Calculated properties

r2SCAN on r2SCAN+rVV10 geometries predicts that one N2 molecule in amorphous HfO2 (at one cell's lowest site, centred 2.18 Å from the nearest atom of the undisturbed glass, closest contact N to O 2.34 Å) (remark: not checked against measurements; a learned potential made the glass; for the intact gas, which may also react with the glass) has a solution energy E_sol (gas-phase reference, negative = bound) of 1.73 eV.
PBEsol on r2SCAN geometries gives a substitutional copper dopant (CuTa) in elemental tantalum in P42/mnm (energetically preferred site among the inequivalent ones) (remark: not checked against measurements) a dissolution energy of Cu, referenced to bulk Cu of 0.18 eV.
r2SCAN+rVV10 on rescaled r2SCAN geometries gives one H atom captured by the B monovacancy in zirconium boride in P6/mmm (H adjacent to 1 B, relative to the vacancy-free host and H2 gas, pure B as reservoir for the removed B) (remark: not checked against measurements) a heat of solution without zero-point correction of 2.79 eV and a zero-point-corrected dissolution energy (zero-point term from r²SCAN) of 2.85 eV.
PBEsol on r2SCAN geometries gives Na on Ru's site in Ru in P63/mmc (remark: not checked against measurements) a dissolution energy of Na, referenced to bulk Na of 3.39 eV.
RPBE on rescaled r2SCAN geometries predicts that the boron interstitial (B_i) in copper in Fm-3m (minimum-energy position, 6 Cu around B, α-B (rhombohedral) as the B source) (remark: the same calculation in r2SCAN missed its lab check on heats of solution) has a heat of solution without zero-point correction of 1.62 eV.
r2SCAN gives one Cl atom captured by the Ti monovacancy in titanium trialuminide in I4/mmm (3 Ti and 9 Al around Cl, one Al hop giving V_Al + Al_Ti, vacancy E_f included, relative to Cl in Cl2(g) and removed Ti in its elemental phase) (remark: not checked against measurements) a heat of solution without zero-point correction of 3.11 eV and a ZPE-corrected solution energy of 3.14 eV.
PBEsol on r2SCAN geometries gives molybdenum replacing titanium (MoTi) in Ti2CN in I41/amd (alloy with an ordered atomic arrangement) (remark: not checked against measurements) a Mo impurity formation energy, referenced to bulk Mo and bulk Ti of 2.27 eV.
PBEsol on rescaled r2SCAN geometries predicts that interstitial H in TiN in Fm-3m (most stable site, H taken from H2 gas) (remark: not checked against measurements) has a heat of solution without zero-point correction of 2.23 eV and a zero-point-corrected dissolution energy (zero-point term from r²SCAN) of 2.35 eV.
r2SCAN predicts that amorphous CaMgSi2O6 with one added Ni atom (charge state q = +3, electron chemical potential at midgap, average over the cells' most stable sites) (remark: not checked against measurements; a learned potential made the glass; charge or spin leaves the guest in some cells) has an E_sol (ref. bulk Ni) of 4.47 eV and a solution energy relative to an isolated Ni atom of -0.12 eV.
r2SCAN gives zinc replacing aluminum (ZnAl) in copper dialuminide in I4/mcm (remark: not checked against measurements) a Zn impurity formation energy, referenced to bulk Zn and bulk Al of 0.37 eV.
optB86b-vdW on r2SCAN geometries gives sodium replacing molybdenum (NaMo) in moly disilicide in I4/mmm (remark: not checked against measurements; may not be converged with the cell's size) a Na impurity formation energy, referenced to bulk Na and bulk Mo of 4.50 eV.
r2SCAN gives the nitrogen interstitial (N_i) in titanium disilicide in Fddd (lowest-energy site, N coordinated by 2 Si and 1 Ti, relative to gas-phase N2) (remark: not checked against measurements) a heat of solution without zero-point correction of 0.57 eV and a ZPE-corrected solution energy of 0.60 eV.
r2SCAN gives the fluorine interstitial (F_i) in hafnium(III) nitride in Fm-3m (lowest-energy site, F coordinated by 4 Hf and 4 N, relative to gas-phase F2) (remark: not checked against measurements) a heat of solution without zero-point correction of 0.04 eV and a ZPE-corrected solution energy of 0.11 eV.
PBEsol on r2SCAN geometries predicts that an interstitial Ca atom in a-SiOₓ (x = 1.5) (charge state q = +2, electron chemical potential at midgap, average over the cells' most stable sites) (remark: not checked against measurements; the glass is a bond-switching model; the glass settled further in some cells) has an E_sol (ref. bulk Ca) of -0.23 eV and a solution energy relative to an isolated Ca atom of -2.33 eV.
rev-vdW-DF2 on r2SCAN+rVV10 geometries gives one Cl2 molecule in hydrogenated a-SiCN containing 39 atom % H (Si36N22C28H54 supercell) (lowest-energy site in one cell, centered 2.8 Å from the nearest atom of the pristine glass, shortest contact Cl–N 2.21 Å) (remark: not checked against measurements; the glass is a bond-switching model; for the intact gas, which may also react with the glass; the gas is partly an ion, which semilocal DFT favours) a solution energy E_sol (gas-phase reference, negative = bound) of -1.06 eV.
r2SCAN on r2SCAN+rVV10 geometries gives one NO molecule in a-SiO2 after densification (lowest-energy site in one cell, centered 2.58 Å from the nearest atom of the pristine glass, shortest contact N–O 2.68 Å) (remark: not checked against measurements; the glass is a bond-switching model; the search can miss sites where the gas takes an electron or reacts) a solution energy E_sol (gas-phase reference, negative = bound) of 0.10 eV.
PBE0-D3(BJ) on r2SCAN+rVV10 geometries gives one CH4 molecule in low-k organosilicate glass (SiCOH) with a 1:3 CH3:Si ratio (Si30C10O55H30 supercell) (site of lowest insertion energy in one supercell, nearest atom of the unperturbed glass 2.55 Å from its center, tightest contact H–H 2.41 Å) (remark: not checked against measurements; the glass is a bond-switching model) a solution energy E_sol (gas-phase reference, negative = bound) of -0.29 eV.
PBEsol on r2SCAN geometries predicts that an interstitial Mo impurity in hydrogenated silicon nitride dielectric (amorphous SiN:H, [H] = 20 at.%) (charge state 0, averaged over the lowest-energy site in each cell) (remark: not checked against measurements; the glass is a bond-switching model; the glass settled further in some cells; this method may prefer other sites) has an E_sol (ref. bulk Mo) of 2.83 eV and a solution energy relative to an isolated Mo atom of -4.29 eV.
PBE0-D3(BJ) on r2SCAN+rVV10 geometries gives one triplet O2 molecule in H-containing amorphous SiBCN (8 at.% H, simulated as Si28B24N54C8H10) (lowest-energy site in one cell, centered 2.52 Å from the nearest atom of the pristine glass, shortest contact O–H 2.30 Å) (remark: not checked against measurements; the glass is a bond-switching model; the search can miss sites where the gas takes an electron or reacts) a solution energy E_sol (gas-phase reference, negative = bound) of -0.14 eV.
RPBE gives the hydrogen interstitial (H_i) in cobalt metal in P63/mmc (ferromagnetic state, most favorable site, H–Co coordination number 6, H from gaseous H2) a heat of solution without zero-point correction of 0.22 eV and a ZPE-corrected solution energy of 0.25 eV.
RPBE on rescaled r2SCAN geometries gives the hydrogen interstitial (H_i) in columbium carbide in Fm-3m (energetically preferred site, H with 1 neighboring C, referenced to H2 gas) (remark: not checked against measurements; the defect's cell may have distorted, which slightly raises its energy) a heat of solution without zero-point correction of 2.08 eV and a zero-point-corrected dissolution energy (zero-point term from r²SCAN) of 2.23 eV.
r2SCAN on r2SCAN+rVV10 geometries gives one H2 molecule in amorphous Al2SiO5 (at one cell's lowest site, centred 2.68 Å from the nearest atom of the undisturbed glass, closest contact H to O 2.50 Å) (remark: not checked against measurements; a learned potential made the glass) a solution energy E_sol (gas-phase reference, negative = bound) of -0.02 eV.
RPBE on r2SCAN geometries predicts that Ta on Ni's site in NiAl in Pm-3m (remark: not checked against measurements) has a Ta impurity formation energy, referenced to bulk Ta and bulk Ni of 2.71 eV.
PBEsol on r2SCAN geometries predicts that amorphous Si3N4 with one added Rh atom (charge state q = +3, electron chemical potential at midgap, average over the cells' most stable sites) (remark: not checked against measurements; a learned potential made the glass; charge or spin leaves the guest in some cells; the guest binds to a flaw of the glass in some cells) has an E_sol (ref. bulk Rh) of 5.00 eV and a solution energy relative to an isolated Rh atom of -1.67 eV.
r2SCAN gives Mo on Ti's site in RuTi in Pm-3m (remark: not checked against measurements) a Mo impurity formation energy, referenced to bulk Mo and bulk Ti of 2.17 eV.
r2SCAN+rVV10 on rescaled r2SCAN geometries predicts that one C atom captured by the Al monovacancy in OsAl in Pm-3m (C surrounded by 4 Os and 1 Al, including the cost of creating the vacancy, relative to C in diamond and pure elemental Al) (remark: not checked against measurements) has a heat of solution without zero-point correction of 4.10 eV.
PBEsol on r2SCAN geometries predicts that cobalt replacing molybdenum (CoMo) in molybdenum monocarbide in P-6m2 (rich limits from the elemental reference phases or the onset of spontaneous vacancy formation, neglecting secondary compound phases) (remark: not checked against measurements) has an E_sol(Co), Mo-rich, μ_Co = E_bulk(Co) of 2.36 eV and an E_sol(Co), C-rich, μ_Co = E_bulk(Co) of 1.91 eV.
r2SCAN on r2SCAN+rVV10 geometries predicts that one CO2 molecule in a-SiC:H (42 at.% H, Si40C44H60) (lowest-energy site in one cell, centered 1.94 Å from the nearest atom of the pristine glass, shortest contact C–H 2.09 Å) (remark: not checked against measurements; the glass is a bond-switching model; for the intact gas, which may also react with the glass) has a solution energy E_sol (gas-phase reference, negative = bound) of 0.83 eV.
r2SCAN predicts that a single interstitial Mo atom in a-SiOCN:H with 11% H (charge state q = +3, electron chemical potential at midgap, average over the cells' most stable sites) (remark: not checked against measurements; the glass is a bond-switching model; the glass settled further in some cells) has an E_sol (ref. bulk Mo) of 7.93 eV and a solution energy relative to an isolated Mo atom of 2.32 eV.
PBEsol on rescaled r2SCAN geometries gives one O atom captured by the Si monovacancy in trimolybdenum silicide in Pm-3n (O next to 4 Mo, one Mo atom moved from its own site to a site of Si, including the vacancy's formation, O taken from H2O with release of H2, removed Si referred to the pure element) (remark: not checked against measurements) a heat of solution without zero-point correction of 4.87 eV and a zero-point-corrected dissolution energy (zero-point term from r²SCAN) of 4.66 eV.
r2SCAN predicts that nickel replacing molybdenum (NiMo) in molybdenum hemicarbide in Pbcn (remark: not checked against measurements) has a Ni impurity formation energy, referenced to bulk Ni and bulk Mo of 1.14 eV.
RPBE on rescaled r2SCAN geometries predicts that the boron interstitial (B_i) in wolfram in Im-3m (minimum-energy position, 6 W around B, α-B (rhombohedral) as the B source) (remark: the same calculation in r2SCAN missed its lab check on heats of solution) has a heat of solution without zero-point correction of 2.03 eV.